Calculated properties

With transition-state theory on rev-vdW-DF2//r2SCAN+rVV10, we obtain for the reaction MoCl5 → MoCl4* + Cl* at a full inhibitor layer of acetic acid (bound by AcOH → C2H3O2* + ½ H2; 7.4 per nm²), less one molecule per cell, on bare W(110) (1.48 nm² cell, gas at 10 Pa) (remark: not checked against measurements; a product has no bond to the surface, and might desorb; each molecule is taken to wait as the bound ion; the inhibitors move aside, over an unknown barrier; with estimated vibrations) a lg(k$_{rev}$/s⁻¹), T = 400 °C of 4.5.
With transition-state theory on rev-vdW-DF2//r2SCAN+rVV10, we obtain for the reaction Ru(EtCp)2 → C14H17Ru* + H* (by C-H scission; Ru(EtCp)2 = bis(ethylcyclopentadienyl)ruthenium) at a full inhibitor layer of (dimethylamino)trimethylsilane (bound by SiMe3(NMe2) → SiC5H14N* + ½ H2; 1.9 per nm²), less one molecule per cell, on bare Ru(0001) slab (1.57 nm² cell, gas at 10 Pa) (remark: not checked against measurements; an unconfirmed saddle; with estimated vibrations) a lg(k$_{rev}$/s⁻¹), T = 250 °C of 11.0 and a log10 of the probability of reaction per gas-surface collision at 250 °C of 0.0.
Calculations on the reaction N-H* + Mo(NMe2)4 → N-Mo(NMe2)3* + HNMe2 (Mo(NMe2)4 = tetrakis(dimethylamido)molybdenum) at a full inhibitor layer of acetic acid (bound by AcOH + NH2* → C2H3O2* + NH3; 4.3 per nm²), less one molecule per cell, on amorphous Si3N4 with 4.3 NH2 and 4.3 NH per nm² (1.16 nm² cell, gas at 10 Pa) with transition-state theory on optB88-vdW//r2SCAN+rVV10 (remark: not checked against measurements; its edge-sharing tetrahedra may be unusually reactive; its electronic state is in doubt; one patch of a glass that a learned potential made; the slab has a lower form; with estimated vibrations) yield a lg(k$_{rev}$/s⁻¹), T = 250 °C of 2.2.
With transition-state theory on rev-vdW-DF2//r2SCAN+rVV10, we obtain for the reaction O-H* + MoCl5 → O-MoCl4* + HCl at a full inhibitor layer of acetic acid (bound by AcOH + OH* → C2H3O2* + H2O; 5.4 per nm²) on amorphous Al$_{2}$O$_{3}$ film surface with an areal OH density of 7.2/nm² (1.11 nm² cell, gas at 10 Pa) (remark: not checked against measurements; a higher saddle may lie on the way; a product has no bond to the surface, and might desorb; a surface atom is drawn up, over an unknown barrier; an unconfirmed saddle; one patch of a glass that a learned potential made; other bonds change too; the reference layer relaxed to a lower form; the slab has a lower form; with estimated vibrations) a lg(k$_{rev}$/s⁻¹), T = 400 °C of 5.9.
With transition-state theory on optB88-vdW//r2SCAN+rVV10, we obtain for the reaction MoO2Cl2 → MoO2Cl* + Cl* at a full inhibitor layer of pyridine (bound by pyridine → C5H4N* + ½ H2; 4.5 per nm²) on clean TiN(100) (1.78 nm² cell, gas at 10 Pa) (remark: not checked against measurements; from a constrained structure, not a true saddle; the top may be a constrained point on the way into the layer; with estimated vibrations) a lg(k$_{rev}$/s⁻¹), T = 400 °C of 4.6.
With transition-state theory on r2SCAN+rVV10, we obtain for the reaction Ru(C6H6)(chd) → C12H13Ru* + H* (by C-H scission; Ru(C6H6)(chd) = (benzene)(1,3-cyclohexadiene)ruthenium) on bare Co(0001) (0.84 nm² cell, gas at 10 Pa) (remark: this method missed its lab check on sticking probabilities; a higher saddle may lie on the way; crowded by its periodic images) a lg(k$_{rev}$/s⁻¹), T = 250 °C of 8.5 and a log10 of the probability of reaction per gas-surface collision at 250 °C of 0.0.
Calculations on the reaction [C2H5S]* + HfCl4 → Cl* + [C2H5S]HfCl3 at a full inhibitor layer of ethanethiol (bound by EtSH + OH* → C2H5S* + H2O; 3.3 per nm²), less one molecule per cell, on amorphous HfO$_{2}$ film surface with an areal OH density of 6.7/nm² (1.19 nm² cell, gas at 10 Pa) with transition-state theory on rev-vdW-DF2//r2SCAN+rVV10 (remark: not checked against measurements; from a constrained structure, not a true saddle; in the adsorbed product the ligand only bridges to the surface; one patch of a glass that a learned potential made; the true top may be higher; with estimated vibrations) yield a lg(k$_{rev}$/s⁻¹), T = 250 °C of 7.7.
With transition-state theory on r2SCAN+rVV10, we obtain for the reaction MoCp2H2 → C10H11Mo* + H* (by C-H scission; MoCp2H2 = bis(cyclopentadienyl)dihydridomolybdenum) at a full inhibitor layer of acetylacetone (enol) (bound by Hacac → C5H7O2* + ½ H2; 3.3 per nm²) on bare Mo(110) slab (1.54 nm² cell, gas at 10 Pa) (remark: not checked against measurements; a higher saddle may lie on the way; a product has no bond to the surface, and might desorb; with estimated vibrations) a lg(k$_{rev}$/s⁻¹), T = 250 °C of -5.1.